Calculations on a C dangling bond with three Si back-bonds and added SH near the SiO2 interface on the polar faces of 4H-SiC (1.0 Å into the 4H-SiC from interface 2, the C face, (000-1), of 4H-SiC against SiO2) with TASK (remark: one site in one model; shallow levels aren't counted; a lower structure may be missing; its depth differs with its charge) yield a thermodynamically stable charge state over the entire 4H-SiC band gap of 0.00 e.